Computed values

Within DFT-HSE06, the (11-20) facet of rhombohedral RhAl3S6 [R-3, No. 148] (thickness t = 12.0 Å) is found to have an average distance from each atom to its closest neighbor of 2.313 angstrom, a separation of the film's two opposite outermost atomic planes of 11.69 angstrom and a shortest interatomic distance of 2.215 angstrom.
The (100) facet of orthorhombic Mg2ZnO3 [Cmc21, No. 36] (thickness t = 4.9 Å) was studied in DFT-HSE06, where its average distance from each atom to its closest neighbor equals 1.916 angstrom, its separation of the film's two opposite outermost atomic planes equals 3.270 angstrom and its shortest interatomic distance equals 1.894 angstrom.
Within DFT-r2SCAN, the (110) surface of Sc3RhGa2 [P4/mmm] (4.6 Å film) is found to have an average distance from each atom to its closest neighbor of 2.751 angstrom, a separation of the film's two opposite outermost atomic planes of 2.653 angstrom and a shortest interatomic distance of 2.620 angstrom.
The (10-11) surface of Pd2Ni2Zn3 [R-3m] (3.5 Å film) was studied in DFT-r2SCAN, where its average distance from each atom to its closest neighbor equals 2.425 angstrom, its separation of the film's two opposite outermost atomic planes equals 2.675 angstrom and its shortest interatomic distance equals 2.405 angstrom.
A (100)-oriented film of Sr6MgAg (~9 Å thick ({110} of the parent tetragonal lattice), outermost Mg replaced by In) was studied in DFT-PBEsol, where its average distance from each atom to its closest neighbor equals 3.543 angstrom, its thickness between the outermost atoms equals 5.878 angstrom and its nearest-neighbour distance from a substitution site to the rest of the slab equals 3.402 angstrom.
The (001) surface of Lu5Ir2 [C2/c] (3.5 Å film) was studied in DFT-r2SCAN, where its average distance from each atom to its closest neighbor equals 2.651 angstrom, its separation of the film's two opposite outermost atomic planes equals 3.163 angstrom and its shortest interatomic distance equals 2.610 angstrom.
Within DFT-PBEsol, the (0001) facet of A-type Ho2O3 (thickness t = 11.5 Å) (remark: not the ground state) is found to have an average distance from each atom to its closest neighbor of 2.254 angstrom, a separation of the film's two opposite outermost atomic planes of 9.918 angstrom and a shortest interatomic distance of 2.182 angstrom.
A (100) film of Ta5Ga3 (about 10 Å thick, with Ge for the outermost Ga) was studied in DFT-PBEsol, where its average distance from each atom to its closest neighbor equals 2.626 angstrom, its thickness between the outermost atoms equals 9.092 angstrom and its nearest-neighbour distance from a substitution site to the rest of the slab equals 2.612 angstrom.
Within DFT-r2SCAN, the (11-20) surface of La2Zr3Zn2 [R3m] (5.1 Å film) is found to have an average distance from each atom to its closest neighbor of 2.898 angstrom, a separation of the film's two opposite outermost atomic planes of 3.372 angstrom and a shortest interatomic distance of 2.768 angstrom.
Within r2SCAN+D3(BJ), a sheet of V2CS2 [P-3m1] (2 layers) is found to have an average distance from each atom to its closest neighbor of 2.180 angstrom, a thickness between the outermost atoms of 13.65 angstrom and an average interlayer distance d of 8.355 angstrom.
Within DFT-r2SCAN, the (001) facet of pyrite-type FeTe2 (thickness t = 9.3 Å) is found to have an average distance from each atom to its closest neighbor of 2.513 angstrom, a separation of the film's two opposite outermost atomic planes of 7.865 angstrom and a shortest interatomic distance of 2.471 angstrom.
Within DFT-HSE06, the (100) surface of SrCaTe4 [P4/nbm] (3.4 Å film) is found to have an average distance from each atom to its closest neighbor of 2.953 angstrom, a separation of the film's two opposite outermost atomic planes of 1.753 angstrom and a shortest interatomic distance of 2.793 angstrom.
The (001) surface of Y2Pt6Si [C2/m] (11.7 Å film) was studied in DFT-r2SCAN, where its average distance from each atom to its closest neighbor equals 2.513 angstrom, its separation of the film's two opposite outermost atomic planes equals 9.355 angstrom and its shortest interatomic distance equals 2.367 angstrom.
Within DFT-r2SCAN, the (001) facet of orthorhombic TaPt2 [Pnma, No. 62] (thickness t = 17.0 Å) is found to have an average distance from each atom to its closest neighbor of 2.661 angstrom, a separation of the film's two opposite outermost atomic planes of 15.72 angstrom and a shortest interatomic distance of 2.583 angstrom.
The (100) facet of tetragonal ScAsTe [P4/nmm, No. 129] (thickness t = 7.8 Å) was studied in DFT-r2SCAN, where its average distance from each atom to its closest neighbor equals 2.732 angstrom, its separation of the film's two opposite outermost atomic planes equals 7.219 angstrom and its shortest interatomic distance equals 2.560 angstrom.
The (110) facet of tetragonal Y2CoAg [P4/mmm, No. 123] (thickness t = 9.5 Å) was studied in DFT-PBEsol, where its average distance from each atom to its closest neighbor equals 2.763 angstrom, its separation of the film's two opposite outermost atomic planes equals 7.214 angstrom and its shortest interatomic distance equals 2.589 angstrom.